{"compound": "Sc2O2Se", "space_group": "P-3m1", "method": "TASK", "CBM effective mass [m_e]": 0.78}
{"compound": "La3AlO", "space_group": "Pm-3m", "system": "+3.38% shear strain between [110] and [001]", "method": "sX-LDA", "density of states within about 0.2 eV of the Fermi energy [states/eV per atom]": 0.385, "total energy per atom referenced to zero strain [meV/atom]": 3.383, "stress in shear [GPa]": 1.310}
{"compound": "BSe", "space_group": "R-3m", "method": "r2SCAN+D3(BJ)", "a-axis lattice constant [Å]": 3.252, "mean nearest-neighbour (NN) spacing [Å]": 1.885, "minimum first-shell coordination distance d_min of B [Å]": 1.680, "first-shell B bond distance (max.) [Å]": 1.680}
{"compound": "YV2Ga2", "space_group": "I4/mmm", "system": "P = 5 GPa", "method": "AM05", "density of states within about 0.2 eV of the Fermi energy [states/eV per atom]": 0.937}